Computed values

Calculations on an O vacancy with added F near the interface of SiO2 on Si0.75Ge0.25(001) strained to Si (0.3 Å into the Si0.75Ge0.25 from interface 1) with DFT-HSE06 (remark: one site in one model; shallow levels aren't counted) yield a stable charge state at the VBM of Si0.75Ge0.25 of 1 e and a stable charge state for the Fermi level at the Si0.75Ge0.25 conduction band minimum of -1 e.

With DFT-r2SCAN, we obtain for N on Si's site near the interface of pseudomorphic Si0.75Ge0.25 on Si(001) (located in Si0.75Ge0.25, interface 1 at a distance of 3.1 Å) (remark: one site in one model; shallow levels aren't counted) a stable charge state at the VBM of Si0.75Ge0.25 of 0.00 e and a stable charge state for the Fermi level at the Si0.75Ge0.25 conduction band minimum of -1 e.

With HISS, we obtain for a near-interface germanium interstitial in HfO2/SiO2/strained Si0.75Ge0.25(001) (lattice-matched in plane to Si) (0.9 Å into the Si0.75Ge0.25 from interface 4, the lower (001) face of Si0.75Ge0.25 against SiO2, bonded to 3 O at charge +2, bonded to 2 Si at charge -1) (remark: one site in one model; shallow levels aren't counted) a stable charge state at the VBM of Si0.75Ge0.25 of 1 e and a stable charge state for the Fermi level at the Si0.75Ge0.25 conduction band minimum of 0.00 e.